{"formula": "NaYSSe(11-20) surface", "sg": "R3m", "case": "4.0 Å slab", "xc": "DFT (LDA)", "valence band maximum below the vacuum level [eV]": 5.68}
{"formula": "Ga4Al3AsSb6", "sg": "P1", "case": "Vac_Ga^0 (site 3 of 4), periodic cell with 42 atoms", "xc": "AM05", "remark": "doubtful: the moment doesn't fit the electron count, so bands are partly filled on this k-mesh", "calculated highest occupied to lowest unoccupied eigenvalue gap [eV]": 0.000}
{"formula": "ThPbI6", "sg": "P-31c", "case": "Br_I, 1 out of 24", "xc": "DFT-HSE06", "calculated largest E_g near the Fermi energy [eV]": 3.070, "calculated highest occupied to lowest unoccupied eigenvalue gap [eV]": 3.070}
{"formula": "LaRh2PtB", "sg": "P4/mmm", "xc": "SG4", "DOS within ~0.4 eV of E_F [states/eV per atom]": 0.240}
{"formula": "Tl2Hg3Se4", "sg": "C2/c", "case": "Hg_Tl^0, periodic cell with 36 atoms", "xc": "DFT-r2SCAN", "average nearest-neighbor outward relaxation at the defect site [Å]": -0.055, "greatest distance moved by any host atom [Å]": 0.219}
{"formula": "Pd3PtIn4", "sg": "Im-3m", "xc": "SevenNet-l3i5 (machine-learned potential)", "formation enthalpy [eV/atom]": -0.48}
{"formula": "HfWSi2C4", "sg": "Cm", "xc": "DFT-PBEsol", "DOS within ~0.4 eV of E_F [states/eV per atom]": 0.356}
{"formula": "HfTi2C(100) surface", "sg": "Cmmm", "case": "6.9 Å slab", "xc": "DFT-PBEsol", "E_vac − E_F [eV]": 4.15}
{"formula": "LiZnCl3", "sg": "Cmc21", "xc": "HSE06+D3(BJ)", "calculated minimum direct energy gap [eV]": 5.917}
{"formula": "Cs5CuBi2", "sg": "R-3m", "xc": "BEEF-vdW", "formation enthalpy [eV/atom]": -0.33}
{"formula": "AgAt", "sg": "F-43m", "case": "Vac_At^0, At-rich limit, 32-atom supercell", "xc": "DFT (LDA)", "remark": "doubtful: it includes the strain energy of another functional's geometry", "defect formation energy [eV]": 2.14}
{"formula": "AgF", "sg": "P63/mmc", "xc": "DFT-r2SCAN", "formation enthalpy [eV/atom]": -1.16, "measured": "AgF (Fm-3m): formation enthalpy = -50 kcal/mol, or -1.08 eV/atom"}
{"formula": "InGaTe3", "sg": "Cc", "xc": "DFT-PBEsol", "atomic volume [Å^3/atom]": 32.8}
{"formula": "SnO2(001) surface", "sg": "Pnma", "case": "11.3 Å slab", "xc": "MVS", "CBM depth below vacuum [eV]": 6.27, "measured": "SnO2 (P42/mnm): electron affinity = 4.8 eV"}
{"formula": "Fe2NiAl3", "sg": "P4/mmm", "xc": "DFT-PBEsol", "a [Å]": 2.862, "unit-cell edge length c [Å]": 8.449}
{"formula": "Ti5VRh6(001) surface", "sg": "Immm", "case": "18.1 Å slab", "xc": "PET-OMAD-S (machine-learned potential)", "surface energy γ [J/m^2]": 2.21}
{"formula": "ordered In0.25Al0.75As0.125P0.125Sb0.75", "sg": "Cm", "xc": "DFT (LDA)", "remark": "doubtful: it includes the strain energy of another functional's geometry", "formation enthalpy [eV/atom]": -0.18}
{"formula": "RbLi2InCl6", "sg": "R-3", "xc": "DFT-PBEsol", "C33 [GPa]": 25.09, "C44 [GPa]": 5.33, "VRH Poisson's ratio": 0.280, "polycrystalline longitudinal sound velocity [km s⁻¹]": 3.241, "shear sound speed (polycrystalline) [km s⁻¹]": 1.792, "Θ_D (elastic) [K]": 197.4}
{"formula": "Sc2Co3Ga(10-10) surface", "sg": "P63/mmc", "case": "8.6 Å slab", "xc": "DFT-HSE06", "DOS within ~0.2 eV of E_F [states/eV per atom]": 0.455, "spin polarization near the Fermi level [%]": -21.56, "maximum site-projected spin moment [μB]": 1.992}
{"formula": "Cs2TiSb2", "sg": "Ibam", "case": "neutral Cs interstitial, 30-atom cell", "xc": "r2SCAN+rVV10", "calculated largest E_g near the Fermi energy [eV]": 0.457, "calculated highest occupied to lowest unoccupied eigenvalue gap [eV]": 0.457}
{"formula": "Ir7Rh2", "sg": "P-31m", "xc": "vdW-DF2", "DOS within ~0.2 eV of E_F [states/eV per atom]": 1.045}
{"formula": "Ga4NPAs2", "sg": "I-42m", "xc": "DFT-r2SCAN", "calculated E_gap [eV]": 0.59}
{"formula": "Ta8W", "sg": "I4/mmm", "case": "neutral Ta vacancy (8-fold site), 27-atom cell", "xc": "optPBE-vdW", "DOS within ~0.4 eV of E_F [states/eV per atom]": 1.189}
{"formula": "Ga4Al4N7P", "sg": "Pm", "case": "Si_Al (site 1 of 4), 1 out of 8", "xc": "DFT-r2SCAN", "remark": "doubtful", "energy of substitution [eV]": 2.12}